crystal	case	theory	remark	internal C-H bond length of the adsorbate [angstrom]
CH₄/C54-TiSi₂(111) (Si termination, CH₃ precoverage 10.3 nm⁻²)	surface cell area 1.36 nm²	rev-vdW-DF2	the surface itself rearranges; the layer rearranges into a lower form than its reference; the layer has a lower arrangement that the search missed; may include a further rebuilding of the surface	1.10